According to r2SCAN, YPd5Tl in Cmmm has a net moment of 0.00 μB/atom.